Simulation summary

Formula; System; Theory; Remark; Result
near-interface Ge dangling bond with three Ge back-bonds at HfO₂/Ge(001); 0.7 Å into the Ge from interface 2, the lower (001) face of Ge against HfO2, total charge 0, reaction: Ge• + HF → Ge-F + H; LC-ωPBE; "one path at one site in one model; an end point may not be fully relaxed; not checked against measurements"; reaction energy ΔE_r with non-interacting reactants and non-interacting products 0.87 eV
hydroxylated monoclinic HfO₂(001) (bridging OH density 7.6 nm⁻²); "band of the bend of OH bonded to two Hf (the 3rd highest in wavenumber of 3 such; 4 modes per cell), 1.1 nm² cell"; HSE06-D3(BJ); "not checked against measurements; less sure, as it couples to atoms that were held"; absolute IR intensity A per cell (E-field perpendicular to the surface) 110 km/mol
gas-phase ion-pair formation e⁻ + Hf(CF3)(NMe2)3 → Hf(NMe2)3⁺ + CF3⁻ + e⁻; -; ωB97M-V//ωB97X-D3(BJ); not checked against measurements; thermodynamic energy threshold E_thr at 0 K 7.30 eV
adsorbate-free W(110); "C atom (bonded to H, 2 C and Mo, and to W of the surface; C-C 1.45 to 1.53 Å, C-Mo 2.32 Å, C-surface W 2.33 Å) of intact adsorbed Mo(C6H6)2, coverage 0.88 per nm²"; PBEsol ΔSCF on r2SCAN+rVV10 geometries; "not checked against measurements; partly dissociated, with a bond stretched by over 18%"; core-level C 1s binding-energy shift (relative to C bonded to H, 2 C and Mo in gaseous Mo(C6H6)2, after adding the adsorbate-free surface's work function) -0.72 eV